Computed values

| Compound | System | Theory | Remark | Core-level O 1s binding-energy shift (relative to its element's mean in the defect-free film) [eV] |
|---|---|---|---|---|
| amorphous InGaZnO$_4$ quenched at 270 K/ps | O atom (neighbours Ga at 1.83 Å (which has 4 O), Zn at 2.07 Å (4 O), Zn at 2.07 Å (3 O), In at 2.14 Å (6 O); 3.06 Å from the defect) at an O vacancy (charge +2; the missing O was bonded to 1 In, 1 Ga and 1 Zn; nearest metals Zn at 2.1 Å, In at 2.5 Å, Ga at 3.0 Å, Ga at 3.1 Å and Ga at 3.5 Å) | LAK ΔSCF on r²SCAN geometries | not checked against measurements; a learned potential made the glass; without the cell's charged background, about 0.2 eV higher per unit of positive charge | 0.53 |